Computed values

crystal, space group, theory, computed band gap [eV]
SrCaMgBi2, "Cmc21, #36", GW (G₀W₀@r²SCAN), 1.04
BaNiZnGa2, P4/mmm, r2SCAN, 0.00
K5Ti3F14, "P4/mnc, #128", r²SCAN+U, 1.87
Ni2MnGeO6, "R3, #146", HSE06, 1.97
V4Rh5As5, "I-4, #82", HSE06, 1.34
Cs2CaHgCl6, "Fm-3m, #225", HSE06, 4.05
Ti4NiBi2, "I4/mcm, #140", r2SCAN, 0.00
Rb2Au2ThSe4, "C2/m, #12", r²SCAN+rVV10, 0.89